DFT results

r2SCAN-D4/SMD//B3LYP-D4 with no outer waters run on the aqueous equilibrium [Hg(H2O)6]²⁺ + C3H2O4²⁻ ⇌ [Hg(C3H3O4)(OH)(H2O)2] + 3 H2O, ligand, in any protonation state: malonate (remark: the same calculation in ωB97M-V/SMD missed its lab check; the method's mean absolute error on like measurements is 8.8 log units) finished: log10 of the binding constant at 25 °C = 19.0
r2SCAN meta-GGA run on V_O–2F complex near the a-SiO2/a-InGaZnO4 interface in model 2, at a depth of 1.7 Å in amorphous SiO2 from interface 1 (remark: one site in one model; not checked against measurements) finished: binding energy (positive if bound) relative to 2 separate atoms of interstitial F 5.4 Å into the amorphous SiO2 (Fermi level at the CBM of amorphous InGaZnO4) = 8.03 eV